First-principles data

When kesterite Ag2ZnGeS4 (space group I-4) (elements: metals) is calculated with DFT (r2SCAN), the E_form of the lowest-energy stoichiometric antisite pair is 0.57 eV. We ran hybrid DFT (HSE06) on CuAu-ordered GaAlAs2 (space group P-4m2) (elements: metals) and found that its E_form of the lowest-energy stoichiometric antisite pair is -0.01 eV. We ran DFT (r2SCAN) on FeNi7 (space group Fm-3m) and found that its E_form of the lowest-energy stoichiometric antisite pair is -0.10 eV. When G-phase Co16Nb6Ge7 is calculated with DFT (r2SCAN), the E_form of the lowest-energy stoichiometric antisite pair is 1.61 eV.